r2SCAN predicts that wurtzite AlN with In on 16.7% of the cation sites and Gd on 16.7% of the cation sites (stress-free, one quasi-random Al32In8Gd8N48 cell, single domain) (remark: the same calculation in r2SCAN+rVV10 missed its lab check) has a piezoelectric charge coefficient (d33) of 8.1 pm/V, a piezoelectric charge coefficient (d31) of -3.6 pm/V, a piezoelectric charge coefficient (d15) of -5.0 pm/V and a piezoelectric strain coefficient d33,f of a laterally clamped film, along c of 5.23 pm/V.
r2SCAN gives Mg/Ti co-substituted wurtzite GaN with cation-site fractions of 25% Mg and 25% Ti (fully relaxed, single Ga24Mg12Ti12N48 SQS, single domain) (remark: the same calculation in r2SCAN+rVV10 missed its lab check) a piezoelectric charge coefficient (d33) of 8.0 pm/V, a piezoelectric charge coefficient (d31) of -3.2 pm/V, a piezoelectric charge coefficient (d15) of -2.4 pm/V and a piezoelectric strain coefficient d33,f of a laterally clamped film, along c of 5.16 pm/V.